r2SCAN meta-GGA run on amorphous In-Zn-O with In:Zn = 1:1, Zn atom (bonded to 4 O; 3.75 Å from the defect) at an O vacancy holding one H (charge +1; as H on metal; the missing O was bonded to 3 In and 1 Zn; nearest metals Zn at 2.0 Å, In at 2.2 Å, In at 2.2 Å, In at 2.7 Å and Zn at 3.3 Å) (remark: not checked against measurements; a learned potential made the glass; without the cell's charged background, about 0.2 eV higher per unit of positive charge; with the core hole its sign may differ) finished: initial-state Zn 1s core-level binding energy shift relative to the Zn average in the defect-free film = -0.19 eV, change in the atom's initial-state Zn 1s binding energy on introducing the defect = 0.07 eV
r2SCAN meta-GGA run on a-In–Ga–Zn–O with cation ratio In:Ga:Zn = 2:1:1, Zn atom (bonded to 4 O; 3.58 Å from the defect) at an O vacancy (charge +2; the missing O was bonded to 1 In and 2 Ga; nearest metals Ga at 2.3 Å, In at 2.5 Å, Ga at 2.6 Å, In at 3.1 Å and In at 3.6 Å) (remark: not checked against measurements; a learned potential made the glass; without the cell's charged background, about 0.2 eV higher per unit of positive charge; with the core hole its sign may differ) finished: initial-state Zn 1s core-level binding energy shift relative to the Zn average in the defect-free film = -0.13 eV, change in the atom's initial-state Zn 1s binding energy on introducing the defect = -0.08 eV
r2SCAN meta-GGA run on amorphous In-Ga-Zn oxide (In:Ga:Zn = 2:3:1), Zn atom (bonded to 4 O; 2.80 Å from the defect) at interstitial H (charge +1; as a hydroxyl; nearest metals Ga at 2.4 Å, Ga at 2.7 Å, In at 2.7 Å, Zn at 2.8 Å and Ga at 2.9 Å) (remark: not checked against measurements; a learned potential made the glass; without the cell's charged background, about 0.2 eV higher per unit of positive charge; with the core hole its sign may differ) finished: initial-state Zn 1s core-level binding energy shift relative to the Zn average in the defect-free film = 0.02 eV, change in the atom's initial-state Zn 1s binding energy on introducing the defect = 0.10 eV
r2SCAN meta-GGA run on a-In–Ga–Zn–O with cation ratio In:Ga:Zn = 1:3:6, Zn atom (bonded to 4 O; 2.98 Å from the defect) at an O vacancy holding one H (charge +1; as H on metal; the missing O was bonded to 1 In and 2 Zn; nearest metals Zn at 1.9 Å, In at 2.1 Å, Zn at 2.4 Å, Zn at 3.0 Å and Zn at 3.0 Å) (remark: not checked against measurements; a learned potential made the glass; without the cell's charged background, about 0.2 eV higher per unit of positive charge; with the core hole its sign may differ) finished: initial-state Zn 1s core-level binding energy shift relative to the Zn average in the defect-free film = 0.20 eV, change in the atom's initial-state Zn 1s binding energy on introducing the defect = 0.20 eV
r2SCAN meta-GGA run on a-In–Ga–Zn–O with cation ratio In:Ga:Zn = 1:1:4, Zn atom (bonded to 4 O; 3.29 Å from the defect) at interstitial H (charge +1; as a hydroxyl; nearest metals Zn at 2.3 Å, Ga at 2.4 Å, Ga at 2.7 Å, Zn at 2.8 Å and Zn at 3.2 Å) (remark: not checked against measurements; a learned potential made the glass; includes a lasting rearrangement of the glass; without the cell's charged background, about 0.2 eV higher per unit of positive charge; with the core hole its sign may differ) finished: initial-state Zn 1s core-level binding energy shift relative to the Zn average in the defect-free film = 0.20 eV, change in the atom's initial-state Zn 1s binding energy on introducing the defect = 0.04 eV
r2SCAN meta-GGA run on amorphous In-Zn-O with In:Zn = 1:2, Zn atom (bonded to 4 O; 3.92 Å from the defect) at interstitial H (charge -1; as H on metal; nearest metals Zn at 1.7 Å, Zn at 1.8 Å, In at 2.1 Å, Zn at 3.1 Å and Zn at 3.7 Å) (remark: not checked against measurements; a learned potential made the glass; usually not the lowest form at this charge; without the cell's charged background, about 0.2 eV higher per unit of positive charge; with the core hole its sign may differ) finished: initial-state Zn 1s core-level binding energy shift relative to the Zn average in the defect-free film = -0.33 eV, change in the atom's initial-state Zn 1s binding energy on introducing the defect = -0.06 eV
r2SCAN meta-GGA run on reduced-density amorphous InGaZnO4 (ρ = 5.24 g cm⁻³), Zn atom (bonded to 4 O; 3.24 Å from the defect) at interstitial H (charge +1; as a hydroxyl; nearest metals In at 2.4 Å, In at 2.6 Å, Ga at 2.9 Å, Ga at 3.0 Å and Zn at 3.2 Å) (remark: not checked against measurements; a learned potential made the glass; without the cell's charged background, about 0.2 eV higher per unit of positive charge; with the core hole its sign may differ) finished: initial-state Zn 1s core-level binding energy shift relative to the Zn average in the defect-free film = 0.07 eV, change in the atom's initial-state Zn 1s binding energy on introducing the defect = 0.07 eV
r2SCAN meta-GGA run on amorphous Ga-Zn-O with Ga:Zn = 1:1, Zn atom (bonded to 4 O; 3.69 Å from the defect) at an O vacancy holding one H (charge +1; as H on metal; the missing O was bonded to 3 Ga; nearest metals Ga at 1.7 Å, Ga at 2.0 Å, Ga at 2.7 Å, Zn at 3.2 Å and Zn at 3.2 Å) (remark: not checked against measurements; a learned potential made the glass; without the cell's charged background, about 0.2 eV higher per unit of positive charge; with the core hole its sign may differ) finished: initial-state Zn 1s core-level binding energy shift relative to the Zn average in the defect-free film = -0.09 eV, change in the atom's initial-state Zn 1s binding energy on introducing the defect = -0.17 eV
r2SCAN meta-GGA run on amorphous In-Ga-Zn oxide (In:Ga:Zn = 4:2:3), Zn atom (bonded to 4 O; 2.97 Å from the defect) at interstitial H (charge -1; as a hydroxyl; nearest metals Zn at 2.4 Å, Ga at 2.5 Å, Zn at 3.0 Å, In at 3.2 Å and Ga at 3.3 Å) (remark: not checked against measurements; a learned potential made the glass; it may ionize in a larger cell; metals trap two of the electrons, and in HSE06 such forms are almost never as stable as charge +1; includes a lasting rearrangement of the glass; without the cell's charged background, about 0.2 eV higher per unit of positive charge; with the core hole its sign may differ) finished: initial-state Zn 1s core-level binding energy shift relative to the Zn average in the defect-free film = -0.26 eV, change in the atom's initial-state Zn 1s binding energy on introducing the defect = -0.17 eV
r2SCAN meta-GGA run on amorphous In-Zn-O with In:Zn = 1:5, Zn atom (bonded to 4 O; 2.39 Å from the defect) at interstitial H (charge -1; as a hydroxyl; nearest metals In at 2.3 Å, Zn at 2.4 Å, Zn at 2.5 Å, Zn at 2.5 Å and Zn at 2.6 Å) (remark: not checked against measurements; a learned potential made the glass; metals trap two of the electrons, and in HSE06 such forms are almost never as stable as charge +1; without the cell's charged background, about 0.2 eV higher per unit of positive charge; with the core hole its sign may differ) finished: initial-state Zn 1s core-level binding energy shift relative to the Zn average in the defect-free film = 0.06 eV, change in the atom's initial-state Zn 1s binding energy on introducing the defect = -0.01 eV
r2SCAN meta-GGA run on amorphous In-Ga-Zn oxide (In:Ga:Zn = 2:1:3), Zn atom (bonded to 4 O; 2.84 Å from the defect) at interstitial H (charge -1; as H on metal; nearest metals Ga at 1.7 Å, Zn at 2.0 Å, Zn at 2.4 Å, Zn at 2.8 Å and Zn at 3.2 Å) (remark: not checked against measurements; a learned potential made the glass; usually not the lowest form at this charge; without the cell's charged background, about 0.2 eV higher per unit of positive charge; with the core hole its sign may differ) finished: initial-state Zn 1s core-level binding energy shift relative to the Zn average in the defect-free film = -0.09 eV, change in the atom's initial-state Zn 1s binding energy on introducing the defect = 0.01 eV
r2SCAN meta-GGA run on amorphous Ga-Zn-O with Ga:Zn = 1:2, Zn atom (bonded to 3 O and 1 H; to 4 O without the defect; 1.72 Å from the defect) at interstitial H (charge -1; as H on metal; nearest metals Zn at 1.7 Å, Zn at 1.7 Å, Zn at 2.8 Å, Ga at 2.8 Å and Zn at 3.1 Å) (remark: not checked against measurements; a learned potential made the glass; usually not the lowest form at this charge; without the cell's charged background, about 0.2 eV higher per unit of positive charge; with the core hole its sign may differ) finished: initial-state Zn 1s core-level binding energy shift relative to the Zn average in the defect-free film = 0.10 eV, change in the atom's initial-state Zn 1s binding energy on introducing the defect = -0.13 eV